Sn3CoFe2 (Cmmm) by PBEsol → B_0 136 GPa
Hg3Pb3Se5Te (P3m1) by LDA → average volume per atom 33.2 Å3/atom